| compound | symmetry | method | electron DOS effective mass [m0] | Nc at 300 K [cm⁻³] | energy offset of the second conduction band from the first [eV] | valence-band hole effective mass [m0] | hole DOS effective mass [m0] | Nv at 300 K [cm⁻³] |
|---|---|---|---|---|---|---|---|---|
| AgSc(SeO4)2 | C2/m | DFT (r2SCAN) | 0.59 | 1.1e+19 | 1.06 | 5.7 | 7.1 | 4.8e+20 |
| orthorhombic KNbO3 | - | DFT (r2SCAN) | 0.61 | 1.2e+19 | 0.28 | 1.9 | 4.5 | 2.4e+20 |